r2SCAN+U predicts that IrMnBiO₆ (P4₂nm) has a plasma frequency of 0.83 eV, a rms Fermi velocity of 1.78 ×10⁵ m/s, a resistivity times mean free path of 145 ×10⁻¹⁶ Ω m², a lowest plasma frequency of 0.77 eV, a highest plasma frequency of 0.95 eV and a resistivity times mean free path along best axis of 139 ×10⁻¹⁶ Ω m².

r²SCAN predicts that MgTiNiPt (F-43m) has a mean interband ε2 from 800 to 2500 nm of 62.

r²SCAN predicts that NaNpO₅P (C2/c) has an effective density of valence states at 300 K of 2.6e+20 per cm³, a distance to the next valence band of its spin of 0.12 eV and a distance to the valence top of the other spin of 2.27 eV.

r2SCAN+rVV10 gives Tl3TbBi2Te6 (C2/m) an electron density of states mass of 0.34 m_e, an effective density of conduction states at 300 K of 5e+18 per cm³, a distance to the next conduction band of 0.21 eV, a hole mass of 0.62 m_e, a hole density of states mass of 1.0 m_e and an effective density of valence states at 300 K of 2.5e+19 per cm³.

r2SCAN+U predicts that Mn₅Li₄O₁₀ (P1̄) has a hole mass (at 28° from the normal to the bc plane) of 2.1 m_e, a hole mass (at 2° from [1−11]) of 3.2 m_e and a hole mass (at 18° from b) of 23 m_e.

r²SCAN gives MoNb₅ (P4/mmm) a volume of 18 Å³/atom.

r²SCAN gives Al₄PtRhSc₂ (Amm2) a mean Bader charge (Sc) of 1.59 e, a mean Bader charge (Rh) of -3.77 e, a mean Bader charge (Pt) of -3.99 e and a mean Bader charge (Al) of 1.14 e.

r2SCAN shifted to the HSE06 gap + spin-orbit coupling predicts that RbTl2BiBr6 (R3) has a refractive index at 589 nm (across c) of 2.21 and a refractive index at 589 nm (along c) of 2.17.